1. an S vacancy with added Cl near the interface of amorphous SiO2 on monolayer MoS2, 1.5 Å into the monolayer MoS2 from interface 1: HISS (remark: one site in one model; a nearby site is lower; a lower state of another sort isn't counted; includes a wider rearrangement of the stack; not checked against measurements) binding energy (positive if bound) relative to a free Cl atom (Fermi level at the CBM of monolayer MoS2) 2.42 eV
2. •C≡Si3 center with Cl added close to the interface of Al₂O₃ with (0001)-oriented 4H-SiC, 1.0 Å inside 4H-SiC from interface 2, Al₂O₃/4H-SiC on the (0001̄) C face: r2SCAN meta-GGA (remark: one site in one model; the site was built around H, so may be tight; a lower structure may be missing; includes a wider rearrangement of the stack; not checked against measurements) binding energy (positive if bound) relative to a free Cl atom (charge 0 before and after) 2.34 eV, binding energy (positive if bound) relative to a free Cl atom (Fermi level at the VBM of 4H-SiC) 2.34 eV
3. O vacancy with added Cl near the amorphous SiO₂/amorphous InGaZnO₄ interface, a-SiO₂ side of interface 1, d = 5.6 Å: HISS (remark: one site in one model; not checked against measurements) binding energy (positive if bound) relative to a free Cl atom (charge +1 before and after) 4.78 eV
4. germanium dangling bond back-bonded to three O atoms with an Cl atom added, near the interface of GeO₂ on germanium(001), a-GeO₂ side of interface 2, d = 3.6 Å: r2SCAN meta-GGA (remark: one site in one model; a nearby site is lower; a lower state of another sort isn't counted; the site was built around H, so may be tight; a lower structure may be missing; not checked against measurements) binding energy (positive if bound) relative to a free Cl atom (charge 0 before and after) 3.48 eV, binding energy (positive if bound) relative to a free Cl atom (Fermi level at the VBM of Ge) 3.48 eV, binding energy (positive if bound) relative to a free Cl atom (Fermi level at mid-gap of Ge) 3.48 eV, binding energy (positive if bound) relative to a free Cl atom (Fermi level at the CBM of Ge) 3.48 eV
5. an O vacancy with added Cl near the interface of amorphous Al2O3 on amorphous SiO2, 0.6 Å into the amorphous Al2O3 from interface 1: r2SCAN meta-GGA (remark: one site in one model; not checked against measurements) binding energy (positive if bound) relative to a free Cl atom (charge +1 before and after) 4.30 eV, binding energy (positive if bound) relative to a free Cl atom (Fermi level at mid-gap of amorphous Al2O3) 3.38 eV
6. indium dangling bond with two P neighbours and one O neighbour plus an added Cl atom, near an Al₂O₃/InP(001) (In-terminated) interface, interface 2: InP(001)/Al₂O₃, lower InP face, cation termination, 0.3 Å into InP: HSE06 hybrid DFT (remark: one site in one model; the defect moves or rebonds away from this site; the site was built around H, so may be tight; a lower structure may be missing; the passivant also bonds to other atoms; not checked against measurements) binding energy (positive if bound) relative to a free Cl atom (Fermi level at the VBM of InP) 2.03 eV, binding energy (positive if bound) relative to a free Cl atom (Fermi level at mid-gap of InP) 2.69 eV, binding energy (positive if bound) relative to a free Cl atom (Fermi level at the CBM of InP) 3.35 eV
7. V_O–Cl pair near the Al₂O₃/Al₀.₂₅Ga₀.₇₅N(0001) heterointerface, a-Al₂O₃/Al₀.₂₅Ga₀.₇₅N(0001) Ga-face, interface 1, 0.8 Å into the a-Al₂O₃: HSE06 hybrid DFT (remark: one site in one model; not checked against measurements) binding energy (positive if bound) relative to a free Cl atom (charge +1 before and after) 2.83 eV, binding energy (positive if bound) relative to a free Cl atom (Fermi level at the CBM of Al0.25Ga0.75N) 1.43 eV
8. V_O–Cl complex near the Al₂O₃/cation-terminated In₀.₅Ga₀.₅As(001) interface, 0.1 Å beneath interface 1 in In₀.₅Ga₀.₅As, upper cation-terminated (001) In₀.₅Ga₀.₅As–Al₂O₃ interface: r2SCAN meta-GGA (remark: one site in one model; includes a wider rearrangement of the stack; its depth differs with its charge; not checked against measurements) binding energy (positive if bound) relative to a free Cl atom (charge 0 before and after) 2.01 eV, binding energy (positive if bound) relative to a free Cl atom (charge -1 before and after) 4.70 eV